Simulation summary

- (11-23)-oriented Ba2Ge3Pt3 surface (No. 193): r2SCAN+rVV10 surface energy 0.74 J/m²
- TbNb4S8 (P63/mmc): DFT-r2SCAN formation energy -1.55 eV per atom
- Pd3Zn23 (No. 160): DFT-r2SCAN shear modulus 35 GPa, Young's modulus 95 GPa
- β′-arsenic telluride (No. 11): r2SCAN+rVV10 density 6.18 g/cm³, energy above competing phases 16 meV/atom, cohesive energy 2.72 eV/atom; vs expt.: As2Te3 (C2/m): cohesive energy = 2.64 eV per atom (heats of formation); As2Te3 (monoclinic, C2/m): density = 6.25 g/cm³
- FeIr5La4 (No. 12): DFT-r2SCAN density 12.02 g/cm³, energy above competing phases 66 meV/atom, cohesive energy 6.25 eV/atom, states at Fermi level 0.59 per eV per atom
- Cs7SbTe2 (Immm): r2SCAN+rVV10 formation energy -0.96 eV per atom
- Na2Mg5HfTa4Ru4 (I4mm): DFT-r2SCAN magnetic moment 0.00 μB per atom
- beryllium silicon nitride (No. 92): r2SCAN, averaged at 300 K, over all directions mean hole mass 1.45 mₑ
- BiCuO2 (No. 11): r2SCAN+U density 7.40 g/cm³, energy above competing phases 89 meV/atom
- CdIn10Se6SnTe12 (No. 1): DFT-HSE06 calculated band gap 0.09 eV
- (110)-oriented AlCuGe2N4 surface (No. 7): DFT-r2SCAN (remark: may be polar) surface energy 1.81 J/m²
- Cs2Cu2S4Sn (No. 72): r2SCAN+rVV10 formation energy -0.85 eV per atom
- CaK2Mn4NaO16SrY3 (No. 2): DFT-r2SCAN (remark: the magnetic order is undecided) magnetic moment 0.43 μB per atom
- Ga8Sb3Se8 (No. 147): an optimally tuned hybrid (PBE-based, with a spin-orbit correction) calculated excess of the least direct gap over the band gap, by the optimally tuned hybrid 0.00 eV
- ClLa2MgO5Y (No. 14): r2SCAN+rVV10 mean surface energy of the equilibrium shape 0.61 J/m², share of the equilibrium shape on its main form of face 64 %, flatness of the equilibrium shape 3.45, elongation of the equilibrium shape 1.02, sphericity of the equilibrium shape 0.71, formation energy of a 5 nm particle -3.428 eV per atom
- Pt4Si7 (No. 227): DFT-PBEsol magnetic moment 0.00 μB per atom
- B3BeNi2 (No. 63): DFT-r2SCAN density 5.69 g/cm³, energy above competing phases 173 meV/atom, cohesive energy 5.36 eV/atom, states at Fermi level 0.27 per eV per atom
- lithium aluminum telluride (No. 122): r2SCAN+rVV10 calculated band gap 2.67 eV
- Hf3C (R-3m): DFT-r2SCAN volume 17.9 Å³ per atom
- NiPt2Te3 (C2/m): DFT-r2SCAN formation energy -0.28 eV per atom
- Hf8Cu5Pb2 (Cmmm): DFT-r2SCAN density 12.19 g/cm³, energy above competing phases 59 meV/atom, cohesive energy 5.18 eV/atom, states at Fermi level 0.58 per eV per atom
- (0001)-oriented Bi2MgO4 surface (No. 166): r2SCAN+rVV10 semilocal ionisation energy 6.77 eV, semilocal electron affinity 5.28 eV
- GdMoO16Zr6 (No. 97): DFT-r2SCAN volume 11.3 Å³ per atom
- KNa2O4Sb (No. 13): DFT-PBEsol density 4.20 g/cm³, energy above competing phases -3 meV/atom